DFT results

| Crystal | Symmetry | Theory | Remark | Formation energy referenced to the Cm phases of Sn₂Ge₃Se₂Te₃ and Sn₂Ge₃Se₂S₃ [meV/atom] |
|---|---|---|---|---|
| monoclinic Ge₃S₂Se₂Sn₂Te | No. 8 | HSE | doubtful: it includes the strain energy of another functional's geometry | 1.666 |
| Sn2Ge3Se2Te2S | Cm | MS1 | doubtful: it includes the strain energy of another functional's geometry | 21.56 |